{"compound": "In3Al2PSb4", "space_group": "R3m, rhombohedral", "system": "biaxially strained by +1% in the (0001) plane", "method": "PBE0", "calculated bandgap [eV]": 0.92}